formula & symmetry & theory & remark & E$_f$ [eV/atom] & measured \\
\hline
iridium palladium nickel silicide (IrPdNi2Si4) & #6 & DFT-PBEsol & - & -0.63 & - \\
WRuO$_4$ & #113 & DFT-PBEsol & - & -1.67 & - \\
TaSnSe$_4$ & #187 & DFT (LDA) & - & -0.41 & - \\
PbCaRu2O6 & I-42m & DFT-PBEsol & doubtful: it includes the strain energy of another functional's geometry & -1.41 & - \\
Sn2C3 & R-3m & PET-OMat-S (machine-learned potential) & doubtful: it includes the strain energy of another functional's geometry & 1.07 & - \\
Hf$_3$Sn & #225 & PW91 & - & -0.01 & - \\
TaPBr & #164 & PBE+D3(BJ) & - & -0.53 & - \\
ordered Hf$_{0.25}$Ti$_{0.75}$O$_2$ & #44 & DFT-PBE & - & -3.15 & - \\
Al3Ge2 & P4/mbm & PET-OMat-S (machine-learned potential) & - & 0.17 & - \\
Sn$_3$AlN & #221 & PET-OMat-S (machine-learned potential) & - & 0.53 & - \\
CdCu$_2$ & #139 & PET-MAD-S 1.6 (machine-learned potential) & - & 0.05 & CdCu2 (MgZn2 type (C14), P63/mmc): formation enthalpy -6.4 kJ/mol (298 K) \\
InGaSeTe & R3m & PBE+D3(BJ) & - & -0.33 & - \\
LaBiScAlO6 & P42/m & DFT-PBEsol & - & -2.90 & - \\
BiRuO$_3$ & #160 & DFT-PBEsol & - & -0.93 & - \\
FeCo$_3$Ni$_3$Ge & #99 & MACE-MPA-0 (machine-learned potential) & - & -0.11 & - \\
Ba$_2$LaLi$_3$O$_7$ & #47 & DFT-PBEsol & - & -1.97 & - \\
ScBi$_2$BO$_6$ & #146 & DFT-PBEsol & doubtful: it includes the strain energy of another functional's geometry & -2.10 & - \\
Sc$_2$GaN$_3$ & #164 & DFT-PBEsol & - & -1.44 & - \\
Ta$_3$Pb$_3$C$_4$Ge$_2$ & #156 & DFT (LDA) & doubtful: it includes the strain energy of another functional's geometry & 0.75 & - \\
BaSrTi$_2$O$_6$ & #99 & DFT-r2SCAN & - & -3.44 & - \\
Ta$_3$Al & #223 & DFT-r2SCAN & - & -0.15 & Ta3Al (phase not stated): formation enthalpy -37.2 kJ/mol (298 K, Knudsen effusion mass spectrometry) \\
Ti2TaNbRu4 & P4/mmm & DFT-PBE & - & -0.50 & - \\
LuAlN$_2$ & #141 & PET-OMat-S (machine-learned potential) & - & -1.41 & - \\
MgNd$_{10}$FeSb$_4$ & #97 & DFT-PBE & - & -0.54 & - \\